Computed values

Li2CrF6 (P21/c) | the RPA on the spins' coupling (on r²SCAN+U's orbitals) (remark: too small to rank the orders) | RPA energy gain of ferromagnetic over antiparallel alignment: 0.0 meV per magnetic atom
niobium vanadium oxide (NbV3O8) (No. 8) | the RPA on the spins' coupling (on r²SCAN+U's orbitals) | RPA energy gain of ferromagnetic over antiparallel alignment: -8 meV per magnetic atom
lutetium tungsten oxide (LuWO4) (No. 13) | the RPA on the spins' coupling (on r²SCAN+U's orbitals) | RPA energy gain of ferromagnetic over antiparallel alignment: -6 meV per magnetic atom
LiV4O5F7 (No. 1) | the RPA on the spins' coupling (on r²SCAN+U's orbitals) (remark: too small to rank the orders) | RPA energy gain of ferromagnetic over antiparallel alignment: -1 meV per magnetic atom